With HSE06 on r2SCAN geometries, we obtain for an O atom (bonded to 2 Ga and 1 Zn at 1.82 to 1.99 Å) in a-InGaZnO4 (cooling rate 3 K/ps) (defect-free, quenched sample 5) (remark: such values missed their lab check; a learned potential made the glass) a ¹⁷O quadrupole coupling constant (C_Q) of 4.49 MHz.